Computed values

At the DFT-PBEsol level, Na2ScSbSe3S [Pm] shows a D_calc of 4.299 g/cm^3, an average nearest-neighbor distance of 2.754 Å, a unit-cell parameter a of 6.925 Å, a lattice constant b of 3.940 Å, a lattice parameter c of 7.172 Å and a β angle of the conventional unit cell of 108.0 °.

At the r²SCAN+D3(BJ) level, InSbTe3 [P2/m, No. 10] shows a D_calc of 6.449 g/cm^3, an average nearest-neighbor distance of 2.968 Å, a unit-cell parameter a of 7.354 Å, a lattice constant b of 4.248 Å, a lattice parameter c of 10.50 Å and a β angle of the conventional unit cell of 103.5 °.

At the DFT-r2SCAN level, MnCo2Ni12 [C2/m, No. 12] shows a D_calc of 9.042 g/cm^3, an average nearest-neighbor distance of 2.462 Å, a unit-cell parameter a of 4.283 Å, a lattice constant b of 7.418 Å, a lattice parameter c of 10.24 Å and a β angle of the conventional unit cell of 98.01 °.

At the DFT-HSE06 level, scheelite-type calcium molybdate shows a D_calc of 4.210 g/cm^3, an average nearest-neighbor distance of 1.881 Å, a unit-cell parameter a of 5.247 Å, a lattice parameter c of 11.46 Å and an average bond length from Ca to its 8 closest atoms of 2.477 Å. When it is measured, the density is 4.246 g/cm³ (powellite, single crystal) and a = 5.226, c = 11.43 Å (scheelite, 298 K, X-ray diffraction).

According to DFT-r2SCAN, MoCu5 [P2/m, No. 10] has a D_calc of 9.303 g/cm^3, an average nearest-neighbor distance of 2.498 Å and an average bond length from Mo to its 12 closest atoms of 2.647 Å.

At the DFT-PBEsol level, CuAgZnBr4 [P222] shows a D_calc of 4.888 g/cm^3, an average nearest-neighbor distance of 2.457 Å, a unit-cell parameter a of 5.477 Å, a lattice constant b of 5.660 Å, a lattice parameter c of 6.098 Å and an average bond length from Cu to its 4 closest atoms of 2.434 Å.

According to DFT-r2SCAN, Bi4Se4I3Cl [Pm, No. 6] has a D_calc of 6.369 g/cm^3, an average nearest-neighbor distance of 2.862 Å, a unit-cell parameter a of 8.825 Å, a lattice constant b of 4.213 Å, a lattice parameter c of 11.00 Å and a β angle of the conventional unit cell of 91.91 °.

According to rVV10, As3Se2SCl3 [R3, No. 146] has a D_calc of 3.982 g/cm^3, an average nearest-neighbor distance of 2.622 Å, a unit-cell parameter a of 6.489 Å, a lattice parameter c of 17.88 Å, an average bond length from Se to its 3 closest atoms of 2.636 Å and an average bond length from S to its 3 closest atoms of 2.508 Å.

At the DFT-PBEsol level, aluminum [I4/mmm, No. 139] shows a D_calc of 2.760 g/cm^3. As measured, Al (fcc, Fm-3m) has a density of 2.71 g/cm³ (293 K).

According to rVV10, Pb3GeSe4 [Pm] has a D_calc of 6.796 g/cm^3, an average nearest-neighbor distance of 2.761 Å, a unit-cell parameter a of 7.207 Å, a lattice constant b of 4.147 Å, a lattice parameter c of 8.599 Å and a β angle of the conventional unit cell of 106.2 °.

At the DFT-PBEsol level, SrEuMg2Bi4 [Cmcm, No. 63] shows a D_calc of 7.833 g/cm^3, an average nearest-neighbor distance of 3.161 Å, a unit-cell parameter a of 6.488 Å, a lattice constant b of 22.65 Å, a lattice parameter c of 6.487 Å and an average bond length from Eu to its 12 closest atoms of 3.590 Å.

According to DFT-r2SCAN, W4Ru6NiPt [P1, No. 1] has a D_calc of 15.43 g/cm^3, an average nearest-neighbor distance of 2.646 Å, a unit-cell parameter a of 4.723 Å, a lattice constant b of 5.431 Å, a lattice parameter c of 7.227 Å and an average bond length from Ni to its 12 closest atoms of 2.731 Å.

According to DFT-HSE06, MgGePAs [I212121, No. 24] has a D_calc of 3.623 g/cm^3, an average nearest-neighbor distance of 2.415 Å, a unit-cell parameter a of 5.810 Å, a lattice constant b of 5.891 Å, a lattice parameter c of 10.86 Å and an average bond length from Ge to its 4 closest atoms of 2.382 Å.

At the DFT-HSE06 level, Fr8Hg2As3P [Pm] shows a D_calc of 5.784 g/cm^3, an average nearest-neighbor distance of 3.192 Å, a unit-cell parameter a of 10.48 Å, a lattice constant b of 6.425 Å, a lattice parameter c of 11.13 Å and a β angle of the conventional unit cell of 110.7 °.

At the DFT-r2SCAN level, Mo4Co3NiGe4 [Pm] shows a D_calc of 9.503 g/cm^3, an average nearest-neighbor distance of 2.400 Å, a unit-cell parameter a of 6.094 Å, a lattice constant b of 3.708 Å, a lattice parameter c of 7.037 Å and a β angle of the conventional unit cell of 90.50 °.

At the DFT-r2SCAN level, La2AlInO2 [P4mm, No. 99] shows a D_calc of 5.390 g/cm^3, an average nearest-neighbor distance of 2.592 Å, an average bond length from In to its 4 closest atoms of 3.059 Å and an average bond length from Al to its 4 closest atoms of 3.059 Å.

At the DFT-HSE06 level, Cu4ZnCdSn2S8 [C2, No. 5] shows a D_calc of 4.606 g/cm^3, an average nearest-neighbor distance of 2.357 Å, a unit-cell parameter a of 7.771 Å, a lattice constant b of 11.04 Å, a lattice parameter c of 7.779 Å and a β angle of the conventional unit cell of 90.01 °.

At the DFT-r2SCAN level, MgHf2Zr2N5 [Cm, No. 8] shows a D_calc of 9.149 g/cm^3, an average nearest-neighbor distance of 2.224 Å, a unit-cell parameter a of 10.10 Å, a lattice constant b of 4.504 Å, a lattice parameter c of 7.144 Å and a β angle of the conventional unit cell of 135.0 °.

At the DFT-r2SCAN level, Mg4Zn4S3O2SeTe2 [Pmm2, No. 25] shows a D_calc of 4.081 g/cm^3, an average nearest-neighbor distance of 2.261 Å, a unit-cell parameter a of 3.928 Å, a lattice constant b of 7.804 Å, a lattice parameter c of 10.90 Å and a nearest-neighbor distance averaged over Zn atoms of 2.075 Å.

At the DFT-r2SCAN level, ScIn3C2S2 [R-3m, No. 166] shows a D_calc of 6.006 g/cm^3, an average nearest-neighbor distance of 2.464 Å, a unit-cell parameter a of 7.087 Å, a lattice parameter c of 18.21 Å, an average bond length from Sc to its 6 closest atoms of 2.562 Å and an average bond length from In to its 6 closest atoms of 2.559 Å.

According to DFT-HSE06, Be2ZnCd2SSe4 [Cm] has a D_calc of 4.979 g/cm^3, an average nearest-neighbor distance of 2.310 Å, a unit-cell parameter a of 20.83 Å, a lattice constant b of 3.919 Å, a lattice parameter c of 5.560 Å and a β angle of the conventional unit cell of 105.4 °.

At the DFT-r2SCAN level, InAl3P2SbAs [Cm, No. 8] shows a D_calc of 3.874 g/cm^3, an average nearest-neighbor distance of 2.435 Å, a unit-cell parameter a of 13.53 Å, a lattice constant b of 4.102 Å, a lattice parameter c of 7.126 Å and a β angle of the conventional unit cell of 99.98 °.

At the DFT-r2SCAN level, SrCaZnS3 [Cmcm, No. 63] shows a D_calc of 3.430 g/cm^3, an average nearest-neighbor distance of 2.534 Å, a unit-cell parameter a of 3.977 Å, a lattice constant b of 13.15 Å, a lattice parameter c of 10.71 Å and an average bond length from Sr to its 6 closest atoms of 3.063 Å.

According to DFT-HSE06, Hf3TiNi4Ga2Bi2 [C2, No. 5] has a D_calc of 10.75 g/cm^3, an average nearest-neighbor distance of 2.506 Å, a unit-cell parameter a of 8.420 Å, a lattice constant b of 11.91 Å, a lattice parameter c of 5.955 Å and a β angle of the conventional unit cell of 134.6 °.